At the PBEsol level, Cr2C (space group Pbcn) shows a ΔE$_{f}$ of -0.16 eV/atom.

At the r2SCAN level, Ag2NiO2 (space group C2/m) shows a ρ of 8.53 g/cm³, a signed distance to the hull of all other phases (positive above) of 34 meV per atom, a cohesion energy of 3.82 eV/atom and a density of states at the Fermi level of 0.32 per eV per atom.

According to r2SCAN, Ta3GaN (space group Cmcm) has a ρ of 14.59 g/cm³, a signed distance to the hull of all other phases (positive above) of 48 meV per atom, a cohesion energy of 7.02 eV/atom and a density of states at the Fermi level of 0.38 per eV per atom.

At the r2SCAN level, In$_{2}$Ti$_{4}$C (space group I4$_{1}$/amd) shows a maximum local moment m$_{max}$ of 0.34 μ_B, a saturation magnetic polarisation J$_{s}$ of 0.15 T, a magnitude of the spin polarization at the Fermi level of 34 % and a min(E$_{non}$-FM) − E$_{FM}$ of 7 meV per magnetic atom.

According to r2SCAN+U, Li5Mn3Ti2O10 (space group P-1) has an average volume per atom of 9.6 Å3/atom.

According to the RPA on the volume (on r2SCAN's orbitals), ThCo2H6 (space group P6/mmm) has a RPA equilibrium volume of 7.79 Å3/atom.

According to HSE06, AgZn2AlS4 (space group I-42m) has a calculated VBM–CBM gap of 3.09 eV.

According to RPA, on RPBE's structures, rock-salt titanium mononitride(100) surface (space group Fm-3m) (sites: 1) has a ΔE$_{ads}$ of CO at the RPA level of -0.41 eV.